transition-state theory on HSE06-D3(BJ)//r²SCAN+rVV10 predicts that the reaction Cl* + SiMe3(NMe2) → NMe2* + SiMe3Cl (SiMe3(NMe2) = (dimethylamino)trimethylsilane) on α-cristobalite SiO2(101) with 4.9 Cl per nm² (1.63 nm² cell, gas at 10 Pa) (remark: r2SCAN+rVV10 missed its lab check on sticking probabilities) has an Arrhenius activation energy of the surface reaction starting from the adsorbed state at 250 °C of 1.76 eV, a log10 k<sub>fwd</sub> (k<sub>fwd</sub> in s⁻¹, adsorbed reactant) at 250 °C of -7.8, a log k<sub>b</sub> (base 10, backward reaction, s⁻¹) at 250 °C of -9.2 and a decadic logarithm of the reaction probability per incident molecule at 250 °C of -20.7.